First-principles data

Crystal	Space group	Case	Functional	Remark	Result
Pt3Rh	P-6m2	-	r²SCAN	-	resistivity times mean free path, ρλ (in the basal plane) 4.453 10⁻¹⁶ Ω m²; resistivity times mean free path, ρλ (along c) 6.836 10⁻¹⁶ Ω m²
Cs<sub>2</sub>HgGeSe<sub>4</sub>	I-4	-	DD-r²SCANH	-	calculated band gap 2.4 eV
D022 MoNi<sub>3</sub>	-	-	DFT-LDA	doubtful: it includes the strain energy of another functional's geometry	formation energy -0.1 eV/atom
CsSnGaF6	P1	-1.2% uniaxial strain along [001]	r²SCAN	doubtful	energy relative to the unstrained cell 0.113 meV/atom; uniaxial stress, positive in tension -0.169 GPa
ScNb2Mn3	P4/mmm	at 8 GPa	HSE12s	doubtful: the cells may be in different spin or electronic states, so their differences needn't come from the stated change; without LO-TO splitting	highest zone-center phonon 250 cm-1
Ba2MgIn3	Cm	at 2 GPa	GGA-PBEsol	-	density of states within about 0.2 eV of the Fermi level 0.585 states/eV per atom
Co<sub>7</sub>Au	Fm-3m	-	GGA-PBEsol	-	formation energy 0.1 eV/atom
W<sub>2</sub>RuIr	I4/mmm	-	optB88-vdW	-	density of states within about 0.2 eV of the Fermi level 0.794 states/eV per atom; mean Fermi velocity 5.862 10⁵ m/s
LiCdN	R3m	-	r²SCAN	-	lattice constant a 2.974 Å; lattice constant c 34.03 Å; density 5.098 g/cm³; mean distance to the nearest neighbour 2.078 Å
Ca2BiCl	R-3m	-	r²SCAN	-	formation energy -1.6 eV/atom
LiAg<sub>2</sub>La<sub>3</sub>O<sub>6</sub>	C2/m	-	r²SCAN+D4	without LO-TO splitting	highest zone-center phonon 623 cm-1
TaNb<sub>4</sub>VC<sub>3</sub>	P3m1	-	HSE	doubtful	density of states within about 0.2 eV of the Fermi level 0.216 states/eV per atom
Au2AgPd2Sn	P-4m2	-	GGA-PBEsol	-	formation energy 0.0 eV/atom
D03 Fe<sub>3</sub>Ge	-	-2.4% uniaxial strain along [111]	optB88-vdW	-	calculated band gap 0.0 eV
CdBiP	I212121	-	PET-OMAD-S (machine-learned potential)	without LO-TO splitting	highest zone-center phonon 309 cm-1
InSnF<sub>5</sub>	Immm	-0.75% biaxial strain in the (001) plane	SevenNet-0 (machine-learned potential)	-	energy relative to the unstrained cell 0.920 meV/atom; mean in-plane stress, positive in tension -0.952 GPa